Simulation summary

r2SCAN gives BaGaTeO6 (P-31c) a F$_{vib}$(50 K) of 61 meV per atom, a F$_{vib}$(100 K) of 58 meV per atom, a F$_{vib}$(200 K) of 46 meV per atom, a F$_{vib}$(298 K) of 26 meV per atom, a F$_{vib}$(600 K) of -72 meV per atom and a F$_{vib}$(1000 K) of -258 meV per atom.